Simulation summary

## rearranged form of amorphous HfO2 with F, then modified (O replaced by 2 F: 3.3 per nm²), recoil ejection of HfF5 from the surface, kick along the outward normal to the group HfF5 as a whole with ligands that it shared with its neighbours, which has 1 Hf-O, 1 Hf-F and 4 F-Hf bonds to the surface and whose Hf lies 2.21 Å below the highest atom, 1.19 nm² cell at 0 K
HSE06 on r²SCAN geometries results
remark: not checked against measurements; a learned potential made the glass
energy to remove a neutral HfF5 fragment to infinity without any relaxation: 14.49 eV

## initially bare Al(100), then modified (added F: 12.6 per nm²), recoil ejection of Al from the surface, kick along the outward normal to the Al atom, which has 6 Al-F and 2 Al-Al bonds to the surface and lies 1.16 Å below the highest atom, 1.27 nm² cell at 0 K
r2SCAN results
remark: this method missed its lab check on differences between elements' cohesive energies
unrelaxed removal energy of neutral Al (all atoms fixed): 12.72 eV

## Cl-terminated Si0.5Ge0.5(100)-(2×1) (one Cl per dimer atom), recoil ejection of SiCl from the surface, kick along the outward normal to the group SiCl as a whole, which has 2 Si-Si and 1 Si-Ge bonds to the surface and whose Si lies 2.10 Å below the highest atom, 1.22 nm² cell at 0 K
HSE06 on r²SCAN geometries results
remark: not checked against measurements
energy to remove a neutral SiCl fragment to infinity without any relaxation: 6.05 eV

## initially clean Mo(110) with 7.2 F atoms added per nm², recoil ejection of MoF from the surface, kick along the outward normal to the group MoF as a whole with ligands that it shared with its neighbours, which has 10 Mo-Mo, 1 Mo-F and 2 F-Mo bonds to the surface and whose Mo lies 1.40 Å below the highest atom, 0.84 nm² cell at 0 K
r²SCAN+rVV10 on r²SCAN geometries results
remark: the same calculation in r2SCAN missed its lab check on differences between elements' cohesive energies
energy to remove a neutral MoF fragment to infinity without any relaxation: 9.10 eV

## fluorinated bixbyite Y2O3(111), with 3.1 bridging F per nm², recoil ejection of O from the surface, kick along the outward normal to the O atom, which has 3 O-Y bonds to the surface and lies 0.55 Å below the highest atom, 1.94 nm² cell at 0 K
r²SCAN+rVV10 on r²SCAN geometries results
remark: not checked against measurements
unrelaxed removal energy of neutral O (all atoms fixed): 9.70 eV

## reconstructed OH-terminated amorphous InGaZnO4 surface with 5.2 HCl/nm² added, recoil ejection of ZnCl from the surface, kick along the outward normal to the group ZnCl as a whole, which has 1 Zn-O and 2 Zn-Cl bonds to the surface and whose Zn lies 1.47 Å below the highest atom, 1.16 nm² cell at 0 K
PBEsol on r²SCAN geometries results
remark: not checked against measurements; a learned potential made the glass
energy to remove a neutral ZnCl fragment to infinity without any relaxation: 5.99 eV

## pristine InP(110), recoil ejection of P from the surface, kick 25° from the outward normal at a random open azimuth to the P atom, which has 3 P-In bonds to the surface and lies 0.01 Å below the highest atom, 1.47 nm² cell at 0 K
RPBE on r²SCAN geometries results
remark: not checked against measurements
unrelaxed removal energy of neutral P (all atoms fixed): 4.83 eV

## Si(111):Cl (1 Cl per top Si) after Cl → F exchange at 2.6 sites/nm², recoil ejection of F from the surface, kick along the outward normal to the F atom, which has 1 F-Si bond to the surface and lies 0.45 Å below the highest atom, 1.15 nm² cell at 0 K
HSE06 on r²SCAN geometries results
remark: the same calculation in r2SCAN missed its lab check on differences between elements' cohesive energies
unrelaxed removal energy of neutral F (all atoms fixed): 5.60 eV

## initially clean Cu(110) with 11.2 Br atoms added per nm², recoil ejection of Br from the surface, kick along the outward normal to the Br atom, which has 4 Br-Cu bonds to the surface and lies 2.79 Å below the highest atom, 0.72 nm² cell at 0 K
PBEsol on r²SCAN geometries results
remark: the same calculation in r2SCAN missed its lab check on differences between elements' cohesive energies
unrelaxed removal energy of neutral Br (all atoms fixed): 3.56 eV

## bare bixbyite In2O3(111), recoil ejection of O from the surface, kick along the outward normal to the O atom, which has 4 O-In bonds to the surface and lies 1.36 Å below the highest atom, 1.78 nm² cell at 0 K
RPBE on r²SCAN geometries results
remark: not checked against measurements
unrelaxed removal energy of neutral O (all atoms fixed): 5.70 eV

## siloxane-reconstructed bare α-quartz SiO2(0001) after addition of HCl at 3.5 nm⁻², recoil ejection of OH from the surface, kick along the outward normal to the group OH as a whole, which has 1 O-Si bond to the surface and whose O lies 0.72 Å below the highest atom, 1.44 nm² cell at 0 K
HSE06 on r²SCAN geometries results
remark: not checked against measurements
energy to remove a neutral OH fragment to infinity without any relaxation: 5.88 eV

## initially bare monoclinic ZrO2(-111), then modified (O replaced by 2 Cl: 5.3 per nm²), recoil ejection of ZrCl3 from the surface, kick along the outward normal to the group ZrCl3 as a whole, which has 3 Zr-Cl bonds to the surface and whose Zr lies 1.59 Å below the highest atom, 1.33 nm² cell at 0 K
r2SCAN results
remark: not checked against measurements
energy to remove a neutral ZrCl3 fragment to infinity without any relaxation: 6.03 eV

## diamond(100)-(2×1), with one H on each dimer atom, recoil ejection of H from the surface, kick along the outward normal to the H atom, which has 1 H-C bond to the surface and is outermost, 1.01 nm² cell at 0 K
RPBE on r²SCAN geometries results
remark: the same calculation in r2SCAN missed its lab check on differences between elements' cohesive energies
unrelaxed removal energy of neutral H (all atoms fixed): 4.52 eV

## initially clean TiN(100) surface with O added to a coverage of 8.4 × 10¹⁴ cm⁻², recoil ejection of TiO from the surface, kick along the outward normal to the group TiO as a whole with ligands that it shared with its neighbours, which has 1 Ti-N, 3 Ti-O and 1 O-Ti bonds to the surface and whose Ti lies 0.25 Å below the highest atom, 0.71 nm² cell at 0 K
r²SCAN+rVV10 on r²SCAN geometries results
remark: not checked against measurements
energy to remove a neutral TiO fragment to infinity without any relaxation: 16.01 eV

## clean Ge(100)-p(2×2) buckled-dimer surface after addition of 3.1 HBr per nm², recoil ejection of Br from the surface, kick along the outward normal to the Br atom, which has 1 Br-Ge bond to the surface and is outermost, 1.28 nm² cell at 0 K
RPBE on r²SCAN geometries results
remark: the same calculation in r2SCAN missed its lab check on differences between elements' cohesive energies
unrelaxed removal energy of neutral Br (all atoms fixed): 2.96 eV

## single-layer MoS2 loaded with 2.9 nm⁻² of added Cl, recoil ejection of Cl from the surface, kick along the outward normal to the Cl atom, which has 1 Cl-Mo bond to the surface and is outermost, 1.40 nm² cell at 0 K
r²SCAN+rVV10 on r²SCAN geometries results
remark: not checked against measurements
unrelaxed removal energy of neutral Cl (all atoms fixed): 3.28 eV

## MgO(100) with each replaced O exchanged for 2 F, 5.7 per nm², starting from the bare surface, recoil ejection of F from the surface, kick along the outward normal to the F atom, which has 3 F-Mg bonds to the surface and is outermost, 1.41 nm² cell at 0 K
r2SCAN results
remark: not checked against measurements
unrelaxed removal energy of neutral F (all atoms fixed): 7.66 eV

## initially bare cubic TaN(100), then modified (added Cl: 10.4 per nm²), recoil ejection of Cl from the surface, kick along the outward normal to the Cl atom, which has 1 Cl-Ta bond to the surface and is outermost, 0.77 nm² cell at 0 K
RPBE on r²SCAN geometries results
remark: not checked against measurements
unrelaxed removal energy of neutral Cl (all atoms fixed): 4.33 eV

## clean Ru(10-10), recoil ejection of Ru from the surface, kick along the outward normal to the Ru atom, which has 8 Ru-Ru bonds to the surface and is outermost, 0.92 nm² cell at 0 K
r2SCAN results
remark: this method missed its lab check on differences between elements' cohesive energies; r2SCAN probably overstates the slab's magnetism
unrelaxed removal energy of neutral Ru (all atoms fixed): 7.68 eV

## rearranged form of fluorinated β-Ga2O3(010), with terminal F and bridging F, recoil ejection of F from the surface, kick 25° from the outward normal at a random open azimuth to the F atom, which has 1 F-Ga bond to the surface and is outermost, 1.37 nm² cell at 0 K
HSE06 on r²SCAN geometries results
remark: not checked against measurements
unrelaxed removal energy of neutral F (all atoms fixed): 5.06 eV

## unterminated amorphous Al2O3, recoil ejection of O from the surface, kick along the outward normal to the O atom, which has 2 O-Al bonds to the surface and is outermost, 1.11 nm² cell at 0 K
r²SCAN+rVV10 on r²SCAN geometries results
remark: not checked against measurements; a learned potential made the glass
unrelaxed removal energy of neutral O (all atoms fixed): 8.64 eV

## GaAs(110) with OH on all top-layer Ga sites and H on all top-layer As sites, one per site, recoil ejection of H from the surface, kick along the outward normal to the H atom, which has 1 H-O bond to the surface and is outermost, 1.35 nm² cell at 0 K
HSE06 on r²SCAN geometries results
remark: not checked against measurements
unrelaxed removal energy of neutral H (all atoms fixed): 5.14 eV

## chlorinated rutile TiO2(110), with 2.6 terminal Cl and 2.6 bridging Cl per nm², recoil ejection of TiCl from the surface, kick along the outward normal to the group TiCl as a whole, which has 5 Ti-O bonds to the surface and whose Ti lies 2.21 Å below the highest atom, 1.15 nm² cell at 0 K
PBEsol on r²SCAN geometries results
remark: not checked against measurements
energy to remove a neutral TiCl fragment to infinity without any relaxation: 16.45 eV

## rearranged form of amorphous Si3N4 with NH2 and NH, then modified (added HF: 3.4 per nm²), recoil ejection of Si from the surface, kick along the outward normal to the Si atom and not to its ligands, which has 3 Si-N and 1 Si-F bonds to the surface or its ligands and lies 2.02 Å below the highest atom, 1.16 nm² cell at 0 K
r2SCAN results
remark: not checked against measurements; a learned potential made the glass
unrelaxed removal energy of neutral Si (all atoms fixed): 18.75 eV